HISS gives the Ag_Cu defect in V₂CuAl in #123 (1 in every 8 substituted) a DOS within ~0.4 eV of EF of 0.589 states/eV per atom.

SOGGA predicts that the V_Lu× defect (site 1 of 3) in Lu₅Sn₃O in #69 (36-atom simulation cell) has a DOS within ~0.4 eV of EF of 0.486 states/eV per atom.

GGA-PBEsol gives Ga substituting for Pt in MgScPtCu in F-43m (1 in 8) a DOS within ~0.4 eV of EF of 0.514 states/eV per atom.

HSE gives the V_Ga× defect (site 1 of 3) in Sr₃Ag₂Ga₇ in #12 (36-atom simulation cell) a DOS within ~0.4 eV of EF of 0.352 states/eV per atom.

r²SCAN gives the Vac_Mo× defect in ZrV₄Mo in #216 (24-atom simulation cell) a DOS within ~0.4 eV of EF of 1.245 states/eV per atom.

HSE gives P substituting for S (site 4 of 8) in Ta2WSnS8 in P1 (1 in 16) a DOS within ~0.4 eV of EF of 0.213 states/eV per atom.

r²SCAN predicts that Zr2Pt3Se10 in P-3m1 has a DOS within ~0.4 eV of EF of 0.131 states/eV per atom.

r²SCAN+rVV10 gives V₆Cr₅In in #71 a DOS within ~0.4 eV of EF of 0.853 states/eV per atom.

HSEsol predicts that Sr2Cu3NiAs4 in P-4m2 has a DOS within ~0.4 eV of EF of 0.317 states/eV per atom.

MS-B86bl gives the Ru_Yb× defect in YbRu₂P₂ in #139 (25-atom simulation cell) a DOS within ~0.4 eV of EF of 0.394 states/eV per atom.

r²SCAN+SOC predicts that the Sc_Y× defect in YSc₂Rh₃ in #123 (24-atom simulation cell) has a DOS within ~0.4 eV of EF of 0.413 states/eV per atom.

r²SCAN gives the Mg_Ti defect (13-fold site) in Ti₃FeIr₂ in #123 (with 16.7% magnesium) a DOS within ~0.4 eV of EF of 0.608 states/eV per atom.

GGA-PBEsol gives the V_Pd× defect (next to 10 Pd and 2 Zn) in Pd₅Zn in #189 (36-atom simulation cell) a DOS within ~0.4 eV of EF of 1.245 states/eV per atom.

r²SCAN gives the Pt_Pd defect in Sc₃Pd₂Zn₇ in #12 (1 in every 6 substituted) a DOS within ~0.4 eV of EF of 0.686 states/eV per atom.

r²SCAN predicts that the Lu_Pd defect (site 1 of 2) in D022 Pd₃In (with 16.7% lutetium) has a DOS within ~0.4 eV of EF of 0.382 states/eV per atom.

HSE gives the W_Nb defect in niobium gallium carbide MAX phase in #194 (1 in every 16 substituted) a DOS within ~0.4 eV of EF of 0.311 states/eV per atom.